At the PBEsol level, a (010) slab of Cd1 Mg1 S2 (Pmc2<sub>1</sub>) (7.0-Å-thick slab) shows a valence band maximum below the vacuum level of 6.4 eV.

At the r²SCAN level, Cl<sub>S</sub> in Fe3 O3 S2 Sr2 (Pbam) (substitution level 1/8) shows an electronic density of states near the Fermi level (within about 0.4 eV) of 0.207 states/eV per atom, a spin polarisation near the Fermi level of -86.91 %, a cell spin magnetic moment of 47 Bohr magnetons and a largest atomic spin magnetic moment of 3.464 Bohr magnetons.

At the AM05 level, Al4 Co8 Nb1 Ti3 (Pm-3m) (remark: doubtful: it includes the strain energy of another functional's geometry) shows an enthalpy of formation of -0.6 eV/atom.

According to LDA, a (111) slab of H2 Ta1 (Fm-3m) (10.4-Å-thick slab) has an electronic density of states near the Fermi level (within about 0.2 eV) of 0.443 states/eV per atom.